Simulation summary

r2SCAN gives Sn₂SiGe₃Se₁₂ (#1) an energy of mixing from SnGe2Se6 and SnSi2Se6 in the C2/c structure of -0.384 meV/atom.